{"formula": "NiScP", "sg": "Pnma, no. 62", "xc": "r2SCAN", "mass per unit volume [g cm⁻³]": 5.39, "crystal binding energy relative to isolated atoms [eV per atom]": 5.30, "density of states at the Fermi level [per eV per atom]": 0.05}
{"formula": "PtMg2", "sg": "Fddd, no. 70", "xc": "r2SCAN", "mass per unit volume [g cm⁻³]": 7.22, "ΔE vs. competing phases [meV/atom]": 11, "crystal binding energy relative to isolated atoms [eV per atom]": 3.76, "density of states at the Fermi level [per eV per atom]": 0.32}
{"formula": "ZnGe5AsF", "sg": "Imma, no. 74", "xc": "r2SCAN", "mass per unit volume [g cm⁻³]": 5.14, "ΔE vs. competing phases [meV/atom]": 31, "crystal binding energy relative to isolated atoms [eV per atom]": 3.59, "density of states at the Fermi level [per eV per atom]": 0.00}
{"formula": "ZrY2Se5", "sg": "Pnma, no. 62", "xc": "r2SCAN", "mass per unit volume [g cm⁻³]": 5.87, "ΔE vs. competing phases [meV/atom]": 42, "crystal binding energy relative to isolated atoms [eV per atom]": 5.24}
{"formula": "PtDyGe2", "sg": "Immm, no. 71", "xc": "r2SCAN", "mass per unit volume [g cm⁻³]": 10.86, "ΔE vs. competing phases [meV/atom]": -9, "density of states at the Fermi level [per eV per atom]": 0.26}
{"formula": "MgAs2O6", "sg": "P42/mnm", "xc": "r2SCAN", "mass per unit volume [g cm⁻³]": 5.31, "ΔE vs. competing phases [meV/atom]": 114, "crystal binding energy relative to isolated atoms [eV per atom]": 4.38}
{"formula": "Pt2EuLiP2", "sg": "P-3m1, no. 164", "xc": "r2SCAN", "mass per unit volume [g cm⁻³]": 10.00, "ΔE vs. competing phases [meV/atom]": 54, "crystal binding energy relative to isolated atoms [eV per atom]": 4.66, "density of states at the Fermi level [per eV per atom]": 0.58}
{"formula": "YOBr", "sg": "R-3m, no. 166", "xc": "r2SCAN", "mass per unit volume [g cm⁻³]": 4.74}
{"formula": "Nb3Rh", "sg": "Pm-3n", "xc": "PBE", "mass per unit volume [g cm⁻³]": 9.20, "ΔE vs. competing phases [meV/atom]": -71, "crystal binding energy relative to isolated atoms [eV per atom]": 6.96, "density of states at the Fermi level [per eV per atom]": 0.70}
{"formula": "Al4ErSr", "sg": "P6/mmm, no. 191", "xc": "r2SCAN", "mass per unit volume [g cm⁻³]": 4.26, "ΔE vs. competing phases [meV/atom]": 68, "density of states at the Fermi level [per eV per atom]": 0.49}
{"formula": "ThRhP", "sg": "I41md", "xc": "r2SCAN", "mass per unit volume [g cm⁻³]": 10.20, "ΔE vs. competing phases [meV/atom]": 9, "crystal binding energy relative to isolated atoms [eV per atom]": 6.36, "density of states at the Fermi level [per eV per atom]": 0.55}
{"formula": "CdTl2Se2", "sg": "P-4m2, no. 115", "xc": "r²SCAN+rVV10", "mass per unit volume [g cm⁻³]": 7.86, "ΔE vs. competing phases [meV/atom]": 48, "crystal binding energy relative to isolated atoms [eV per atom]": 2.79}